{"formula": "a-InGaZnO4 (low density, 5.53 g/cc)", "case": "O atom (bonded to 3 Ga; 3.15 Å from the defect) at an O vacancy holding one H (charge +1; as H on metal; the missing O was bonded to 3 Ga and 1 Zn; nearest metals Ga at 2.1 Å, Zn at 2.2 Å, Ga at 2.4 Å, Ga at 2.5 Å and Ga at 3.1 Å)", "xc": "HSE06 on r²SCAN geometries", "remark": "such values missed their lab check; a learned potential made the glass; the structure isn't a minimum in HSE06", "quadrupole coupling C_Q of ¹⁷O [MHz]": 5.67}